Within rev-vdW-DF2 on r²SCAN+rVV10 geometries, the reaction Si-C + HBr → Si-Br + H-C of one molecule with one Si-C bond in Si32C16O48H32 model of organosilicate glass (SiCOH) in which one bridge in four is CH2 (mean over 3 typical bonds) (remark: barely checked against measurements; the glass is a bond-switching model; probably about 0.2 eV too low, to judge by coupled cluster on molecules) is found to have a TS energy (relative to the isolated molecule and bare glass) of 1.51 eV and a barrier height from the molecule's lowest-energy configuration adjacent to the bond of 1.77 eV.
Within r²SCAN on r²SCAN+rVV10 geometries, the reaction Ga-O + H2S → Ga-SH + H-O of one molecule with one Ga-O bond in a-Ga2O3 (at one 1.85 Å bond picked as typical, with the attacked Ga bonded to 5 O, and the leaving O to 2 Ga at an angle of 126° to the bond) (remark: barely checked against measurements; a learned potential made the glass; other bonds change too; probably about 0.2 eV too low, to judge by coupled cluster on molecules; the search is unsure in glasses with a metal; the attacked bond doesn't fully break) is found to have a TS energy (relative to the isolated molecule and bare glass) of 2.37 eV and a barrier height from the molecule's lowest-energy configuration adjacent to the bond of 0.45 eV.
Within PBE0-D3(BJ) on r²SCAN+rVV10 geometries, the reaction Se-Se + H2 → Se-H + H-Se of one molecule with one Se-Se bond in a-As2Se3 (mean over 3 typical bonds) (remark: barely checked against measurements; a learned potential made the glass; probably about 0.2 eV too low, to judge by coupled cluster on molecules; many such bonds gave no path) is found to have a TS energy (relative to the isolated molecule and bare glass) of 1.68 eV and a barrier height from the molecule's lowest-energy configuration adjacent to the bond of 1.43 eV.
The reaction Si-N + HBr → Si-Br + H-N of one molecule with one Si-N bond in amorphous SiOCN with 11% H (modelled as Si40O40N18C10H14) (lowest found in a search over such bonds) was studied in r²SCAN+rVV10 (remark: barely checked against measurements; the glass is a bond-switching model; probably about 0.2 eV too low, to judge by coupled cluster on molecules; the attacked bond doesn't fully break), where its TS energy (relative to the isolated molecule and bare glass) equals 0.05 eV.
The reaction Si-O + CH3OH → Si-OCH3 + H-O of one molecule with one Si-O bond in P-doped silica glass (PSG, atomic P/Si = 1/8, Si32P4O74 supercell) (mean over 3 typical bonds) was studied in r²SCAN+rVV10 (remark: barely checked against measurements; the glass is a bond-switching model; probably about 0.2 eV too low, to judge by coupled cluster on molecules), where its TS energy (relative to the isolated molecule and bare glass) equals 1.65 eV and its barrier height from the molecule's lowest-energy configuration adjacent to the bond equals 2.17 eV.
The reaction Si-O + NH3 → Si-NH2 + H-O of one molecule with one Si-O bond in a-Y2Si2O7 (at one 1.65 Å bond picked for a low product, with the attacked Si bonded to 4 O, and the leaving O to 1 Si and 2 Y at angles of 92° and 122° to the bond) was studied in r²SCAN on r²SCAN+rVV10 geometries (remark: barely checked against measurements; a learned potential made the glass; other bonds change too; probably about 0.2 eV too low, to judge by coupled cluster on molecules; the search is unsure in glasses with a metal), where its TS energy (relative to the isolated molecule and bare glass) equals 2.37 eV.
Within rev-vdW-DF2//r²SCAN+rVV10, the reaction O-H* + SiH3(NiPr2) → O-SiH3* + HNiPr2 (first ligand exchange) on dried amorphous SiO2, with strained, exposed Si and 1.4 free OH per nm² (1.45 nm² cell) (remark: r2SCAN+rVV10 missed its lab check on barriers; one patch of a glass that a learned potential made) is found to have a ΔE‡ relative to separated reactants of -0.67 eV, a reverse energy barrier from the product state before desorption of 0.74 eV and an overall barrier height including desorption, max(Ej − Ei) over all states i and later states j of 0.64 eV.
The reaction Si-H + H2 → Si-H + H2 of one molecule with one Si-H bond in Si-rich hydrogenated amorphous silicon nitride (a-SiN:H, 13 at.% H, Si52N56H16 supercell) (at one 1.49 Å bond picked for a low transition state, with the attacked Si bonded to 1 H, 2 N and 1 Si, and the leaving H to 1 Si) was studied in PBE0-D3(BJ) on r²SCAN+rVV10 geometries (remark: barely checked against measurements; the glass is a bond-switching model; other bonds change too; probably about 0.2 eV too low, to judge by coupled cluster on molecules), where its TS energy (relative to the isolated molecule and bare glass) equals 1.77 eV and its barrier height from the molecule's lowest-energy configuration adjacent to the bond equals 1.92 eV.
Within HSE06-D3(BJ)//r²SCAN+rVV10 with a CCSD(T) cluster correction, the etch step (*N)2(*NH)Si(SH) + HCl(g) → (*N)2(*NH)SiCl + H2S(g) (HCl replacing SH) on β-phase Si3N4 (0001) surface functionalized with NH2 at 6.0 groups/nm² and NH at 6.0 groups/nm² (1.50 nm² cell) (remark: r2SCAN+rVV10 missed its lab check on barriers; a higher saddle may lie on the way; a lower path may exist; the saddle may be that of another motion) is found to have an E(TS) − E(separated reactants) of 1.61 eV and a backward activation energy Ea,b (adsorbed products as reference) of 2.24 eV.
The reaction Hf-O + H2 → Hf-H + H-O of one molecule with one Hf-O bond in a-HfAl2O5 (mean over 3 typical bonds) was studied in rev-vdW-DF2 on r²SCAN+rVV10 geometries (remark: barely checked against measurements; a learned potential made the glass; probably about 0.2 eV too low, to judge by coupled cluster on molecules; the search is unsure in glasses with a metal; at some sites the attacked bond doesn't fully break), where its TS energy (relative to the isolated molecule and bare glass) equals 2.49 eV.
The reaction Ge-Ge + HF → Ge-F + H-Ge of one molecule with one Ge-Ge bond in amorphous GeSe (at one 2.53 Å bond picked as typical, with the attacked Ge bonded to 2 Se and 2 Ge, and the leaving Ge to 2 Se and 2 Ge at angles of 95°, 108° and 139° to the bond) was studied in PBE0-D3(BJ) on r²SCAN+rVV10 geometries (remark: barely checked against measurements; a learned potential made the glass; probably about 0.2 eV too low, to judge by coupled cluster on molecules), where its TS energy (relative to the isolated molecule and bare glass) equals 1.92 eV and its barrier height from the molecule's lowest-energy configuration adjacent to the bond equals 2.11 eV.
Within PBE0-D3(BJ) on r²SCAN+rVV10 geometries, the reaction Si-O + H2S → Si-SH + H-O of one molecule with one Si-O bond in amorphous carbon-doped silicon oxide (SiCOH) with a methyl/Si molar ratio of one third (represented by Si30C10O55H30) (at one 1.62 Å bond picked for a low transition state, with the attacked Si bonded to 4 O, and the leaving O to 2 Si at an angle of 122° to the bond) (remark: barely checked against measurements; the glass is a bond-switching model; probably about 0.2 eV too low, to judge by coupled cluster on molecules) is found to have a TS energy (relative to the isolated molecule and bare glass) of 1.12 eV and a barrier height from the molecule's lowest-energy configuration adjacent to the bond of 1.60 eV.
The etch step (*Si)3SiCl + H2O(g) + H2O(g) → (*Si)3Si(OH) + HCl(g) + H2O(g) (H2O replacing Cl, with a second H2O as the proton's relay) on Si(111) with every top Si atom bearing a single Cl (1.15 nm² cell) was studied in ωB97M-V//r²SCAN+rVV10 with a CCSD(T) cluster correction (remark: r2SCAN+rVV10 missed its lab check on barriers), where its energy of the transition state relative to the isolated reactants equals 0.64 eV and its transition-state energy relative to the adsorbed products equals 1.09 eV.
Within PBE0-D3(BJ) on r²SCAN+rVV10 geometries, the reaction W-O + H2 → W-H + H-O of one molecule with one W-O bond in a-WO3 (at one 1.7 Å bond picked for a low product, with the attacked W bonded to 4 O, and the leaving O to 1 W) (remark: barely checked against measurements; a learned potential made the glass; its cells are open ones, with large voids; probably about 0.2 eV too low, to judge by coupled cluster on molecules; the search is unsure in glasses with a metal; reducing the cations instead may be far more favourable; the attacked bond doesn't fully break) is found to have a TS energy (relative to the isolated molecule and bare glass) of 1.28 eV and a barrier height from the molecule's lowest-energy configuration adjacent to the bond of 1.40 eV.
The reaction Si-Si + H2 → Si-H + H-Si of one molecule with one Si-Si bond in a-SiOₓ (x = 1.5, Si44O66 model) (mean over 2 typical bonds) was studied in r²SCAN+rVV10 (remark: barely checked against measurements; the glass is a bond-switching model; probably about 0.2 eV too low, to judge by coupled cluster on molecules), where its TS energy (relative to the isolated molecule and bare glass) equals 2.23 eV and its barrier height from the molecule's lowest-energy configuration adjacent to the bond equals 2.13 eV.
The reaction Ge-S + HBr → Ge-Br + H-S of one molecule with one Ge-S bond in a-GeS2 (at one 2.35 Å bond picked for a low transition state, with the attacked Ge bonded to 2 S, and the leaving S to 2 Ge at an angle of 83° to the bond) was studied in r²SCAN on r²SCAN+rVV10 geometries (remark: barely checked against measurements; a learned potential made the glass; probably about 0.2 eV too low, to judge by coupled cluster on molecules), where its TS energy (relative to the isolated molecule and bare glass) equals 0.16 eV.
The reaction Si-O + NH3 → Si-NH2 + H-O of one molecule with one Si-O bond in a-CaMgSi2O6 (at one 1.65 Å bond picked for a low product, with the attacked Si bonded to 4 O, and the leaving O to 1 Si and 2 Mg at angles of 113° and 125° to the bond) was studied in rev-vdW-DF2 on r²SCAN+rVV10 geometries (remark: barely checked against measurements; a learned potential made the glass; probably about 0.2 eV too low, to judge by coupled cluster on molecules; the search is unsure in glasses with a metal), where its TS energy (relative to the isolated molecule and bare glass) equals 2.18 eV.
Within r²SCAN+rVV10, the reaction Ti-O + NH3 → Ti-NH2 + H-O of one molecule with one Ti-O bond in a-TiSi2O6 (at one 1.93 Å bond picked as typical, with the attacked Ti bonded to 5 O, and the leaving O to 3 Ti at angles of 92° and 128° to the bond) (remark: barely checked against measurements; a learned potential made the glass; other bonds change too; probably about 0.2 eV too low, to judge by coupled cluster on molecules; the search is unsure in glasses with a metal) is found to have a TS energy (relative to the isolated molecule and bare glass) of 0.94 eV.
The ligand transfer F* + SiBr4 → Br* + SiFBr3, which hands Br to a top In atom (originally bonded to 3 O and 3 F) on fluorine-terminated bixbyite-type In2O3(111) with a F surface density of 3.4 nm⁻² (1.78 nm² cell) was studied in ωB97M-V//r²SCAN+rVV10 (remark: r2SCAN+rVV10 missed its lab check on barriers; a higher saddle may lie on the way; a lower path may exist; the barrier may be largely the molecule's release from another site), where its energy of the transition state relative to the isolated reactants equals 0.11 eV and its transition-state energy relative to the adsorbed products equals 1.87 eV.
The reaction AsH2C(CH3)3(g) → AsHC(CH3)3* + H* (dissociative adsorption) at the two atoms of one dimer (bare As and bare As) on clean β2(2×4) reconstruction of InAs(001) (the dimer is a top one, 2.96 nm² cell) was studied in RPBE//r²SCAN+rVV10 (remark: r2SCAN+rVV10 missed its lab check on barriers), where its apparent activation energy (TS relative to the separated reactants) equals 1.29 eV and its reverse barrier relative to an intermediate state equals 1.20 eV.
Within rev-vdW-DF2 on r²SCAN+rVV10 geometries, the reaction Si-O + CH3OH → Si-OCH3 + H-O of one molecule with one Si-O bond in borophosphosilicate glass with three B and two P to 14 Si (modelled as Si28B6P4O75) (at one 1.62 Å bond picked as typical, with the attacked Si bonded to 4 O, and the leaving O to 2 Si at an angle of 143° to the bond) (remark: barely checked against measurements; the glass is a bond-switching model; probably about 0.2 eV too low, to judge by coupled cluster on molecules) is found to have a TS energy (relative to the isolated molecule and bare glass) of 1.68 eV and a barrier height from the molecule's lowest-energy configuration adjacent to the bond of 1.45 eV.
The reaction Si-O + H2 → Si-H + H-O of one molecule with one Si-O bond in a-Zn2SiO4 (at one 1.62 Å bond picked for a low transition state, with the attacked Si bonded to 4 O, and the leaving O to 1 Si and 2 Zn at angles of 120° and 141° to the bond) was studied in r²SCAN on r²SCAN+rVV10 geometries (remark: barely checked against measurements; a learned potential made the glass; other bonds change too; probably about 0.2 eV too low, to judge by coupled cluster on molecules; the search is unsure in glasses with a metal; reducing the cations instead may be far more favourable; the attacked bond doesn't fully break), where its TS energy (relative to the isolated molecule and bare glass) equals 1.53 eV and its barrier height from the molecule's lowest-energy configuration adjacent to the bond equals 1.00 eV.
Within r²SCAN+rVV10, the reaction Si-O + H2S → Si-SH + H-O of one molecule with one Si-O bond in organosilicate glass (SiCOH) with CH3/Si = 1 (Si22C22O33H66 model) (at one 1.62 Å bond picked as typical, with the attacked Si bonded to 3 O and 1 C, and the leaving O to 2 Si at an angle of 148° to the bond) (remark: barely checked against measurements; the glass is a bond-switching model; probably about 0.2 eV too low, to judge by coupled cluster on molecules) is found to have a TS energy (relative to the isolated molecule and bare glass) of 1.68 eV and a barrier height from the molecule's lowest-energy configuration adjacent to the bond of 2.12 eV.
Within PBE0-D3(BJ) on r²SCAN+rVV10 geometries, the reaction Ga-O + H2O → Ga-OH + H-O of one molecule with one Ga-O bond in amorphous InGaZnO4 (lowest found in a search over such bonds) (remark: barely checked against measurements; a learned potential made the glass; probably about 0.2 eV too low, to judge by coupled cluster on molecules; the search is unsure in glasses with a metal; the molecule may have easier ways to react; a higher saddle may lie on the way) is found to have a TS energy (relative to the isolated molecule and bare glass) of -0.18 eV.
Within r²SCAN on r²SCAN+rVV10 geometries, the reaction Ge-O + CH3OH → Ge-OCH3 + H-O of one molecule with one Ge-O bond in a-GeO2 (at one 1.76 Å bond picked as typical, with the attacked Ge bonded to 4 O, and the leaving O to 2 Ge at an angle of 116° to the bond) (remark: barely checked against measurements; a learned potential made the glass; probably about 0.2 eV too low, to judge by coupled cluster on molecules; the highest of 2 saddles; a higher saddle may lie on the way) is found to have a TS energy (relative to the isolated molecule and bare glass) of 1.20 eV and a barrier height from the molecule's lowest-energy configuration adjacent to the bond of 0.89 eV.
The reaction La-O + NH3 → La-NH2 + H-O of one molecule with one La-O bond in a-La2Si2O7 (at one 2.64 Å bond picked as typical, with the attacked La bonded to 8 O, and the leaving O to 1 Si and 3 La at angles of 94°, 98° and 113° to the bond) was studied in r²SCAN+rVV10 (remark: barely checked against measurements; a learned potential made the glass; other bonds change too; probably about 0.2 eV too low, to judge by coupled cluster on molecules; the search is unsure in glasses with a metal; the attacked bond doesn't fully break; a higher saddle may lie on the way), where its TS energy (relative to the isolated molecule and bare glass) equals 1.67 eV and its barrier height from the molecule's lowest-energy configuration adjacent to the bond equals 1.57 eV.
The reaction Hf-O + H2S → Hf-SH + H-O of one molecule with one Hf-O bond in a-HfO2 (at one 2.01 Å bond picked as typical, with the attacked Hf bonded to 5 O, and the leaving O to 3 Hf at angles of 104° and 137° to the bond) was studied in r²SCAN on r²SCAN+rVV10 geometries (remark: barely checked against measurements; a learned potential made the glass; other bonds change too; probably about 0.2 eV too low, to judge by coupled cluster on molecules; the search is unsure in glasses with a metal; the attacked bond doesn't fully break), where its TS energy (relative to the isolated molecule and bare glass) equals 5.29 eV and its barrier height from the molecule's lowest-energy configuration adjacent to the bond equals 0.16 eV.
The reaction Sn-O + NH3 → Sn-NH2 + H-O of one molecule with one Sn-O bond in a-ZnSnO3 (at one 2.03 Å bond picked as typical, with the attacked Sn bonded to 6 O, and the leaving O to 1 Zn and 2 Sn at angles of 106° and 128° to the bond) was studied in PBE0-D3(BJ) on r²SCAN+rVV10 geometries (remark: barely checked against measurements; a learned potential made the glass; other bonds change too; probably about 0.2 eV too low, to judge by coupled cluster on molecules; the search is unsure in glasses with a metal; the energy may include a settling of the glass; a higher saddle may lie on the way), where its TS energy (relative to the isolated molecule and bare glass) equals 2.64 eV.
Within r²SCAN on r²SCAN+rVV10 geometries, the reaction Si-H + NH3 → Si-NH2 + H2 of one molecule with one Si-H bond in hydrogenated amorphous silicon, with 10% H (modelled as H12Si108) (at one 1.5 Å bond picked as typical, with the attacked Si bonded to H at 1.50, Si at 2.35, Si at 2.36 and Si at 2.36 Å, and the leaving H to 1 Si) (remark: barely checked against measurements; a learned potential made the glass; some cells of the glass have a lower form; probably about 0.2 eV too low, to judge by coupled cluster on molecules; the highest of 2 saddles) is found to have a TS energy (relative to the isolated molecule and bare glass) of 1.81 eV.
Within rev-vdW-DF2 on r²SCAN+rVV10 geometries, the reaction Si-CH3 + HBr → Si-Br + CH4 of one molecule with one Si-CH3 bond in porous OSG (SiCOH) network of composition Si27C18O45H54 with three Si atoms for every two methyl groups (at one 1.84 Å bond picked as typical, with the attacked Si bonded to 3 O and 1 C, and the leaving C to 3 H and 1 Si at angles of 110°, 111° and 112° to the bond) (remark: barely checked against measurements; the glass is a bond-switching model; probably about 0.2 eV too low, to judge by coupled cluster on molecules) is found to have a TS energy (relative to the isolated molecule and bare glass) of 1.51 eV and a barrier height from the molecule's lowest-energy configuration adjacent to the bond of 1.90 eV.
Within rev-vdW-DF2 on r²SCAN+rVV10 geometries, the reaction Te-O + HF → Te-F + H-O of one molecule with one Te-O bond in a-TeO2 (at one 1.89 Å bond picked for a low transition state, with the attacked Te bonded to 4 O, and the leaving O to 2 Te at an angle of 107° to the bond) (remark: barely checked against measurements; a learned potential made the glass; probably about 0.2 eV too low, to judge by coupled cluster on molecules; the highest of 3 saddles) is found to have a TS energy (relative to the isolated molecule and bare glass) of -0.29 eV and a barrier height from the molecule's lowest-energy configuration adjacent to the bond of 0.44 eV.
Within r²SCAN on r²SCAN+rVV10 geometries, the reaction Si-O + CH3OH → Si-OCH3 + H-O of one molecule with one Si-O bond in amorphous silicon oxycarbide with 9% C and no H (modelled as Si42C10O64) (at one 1.67 Å bond picked as typical, with the attacked Si bonded to 3 O and 1 C, and the leaving O to 2 Si at an angle of 131° to the bond) (remark: barely checked against measurements; the glass is a bond-switching model; probably about 0.2 eV too low, to judge by coupled cluster on molecules) is found to have a TS energy (relative to the isolated molecule and bare glass) of 2.24 eV.